Simulation summary

1. ZrGa2-type TiAl<sub>2</sub>: r²SCAN theoretical E<sub>g</sub> 0.00 eV
2. BS(001) surface (C2/m): r2SCAN+rVV10 VBM depth below vacuum 5.83 eV
3. Ca3Pr22C8Br40 (P-1): r2SCAN+rVV10 heat of formation -1.79 eV per atom
4. AgTa3V2O13 (Cm): r2SCAN+rVV10 density 5.58 g cm⁻³, energy relative to the most stable decomposition products 26 meV/atom, cohesive energy per atom 6.62 eV per atom
5. BaSiSe<sub>3</sub>(101) surface (Pnma): r²SCAN surface energy per unit area 0.33 J m⁻²
6. Sc<sub>3</sub>V<sub>7</sub>C<sub>8</sub> (R-3m): r²SCAN theoretical E<sub>g</sub> 0.00 eV
7. Ta₆AlBi (P4mm, no. 99): PBEsol net spin moment 0.00 μ_B/atom
8. GeSeS (P-1): DD-RSH-CAM with spin-orbit coupling theoretical E<sub>g</sub> 3.06 eV
9. Ga3Al4SbAs4P2 (Imm2): r²SCAN volume per atom 22.9 Å^3/atom
10. K<sub>2</sub>S (P-62m): r2SCAN+rVV10 heat of formation -1.26 eV per atom [experiment: K2S (Fm-3m): formation enthalpy -88 kcal/mol, or -1.27 eV/atom (298 K)]
11. HgGaO2 (C2/m): r²SCAN density 8.85 g cm⁻³, energy relative to the most stable decomposition products 38 meV/atom, cohesive energy per atom 3.61 eV per atom
12. La9Rh2Te7 (Immm): r2SCAN+rVV10 heat of formation -1.57 eV per atom
13. Ir28Zn28B (P3): r²SCAN density 15.28 g cm⁻³, energy relative to the most stable decomposition products 50 meV/atom, cohesive energy per atom 4.51 eV per atom, DOS at E<sub>F</sub> 0.35 per eV per atom
14. Ni<sub>2</sub>Pt<sub>3</sub> (R-3m): r²SCAN volume per atom 13.8 Å^3/atom
15. orthorhombic NaTaO3 (Pnma): derived from the study of a defect (r2SCAN, against HSE06's band edges), and from the study of self-trapping (r2SCAN, with the carrier's self-interaction removed) energy to replace an electron hole with H⁺ -1.49 eV
16. Ba<sub>2</sub>NiPtO<sub>6</sub> (P31m): r2SCAN+U volume per atom 14.4 Å^3/atom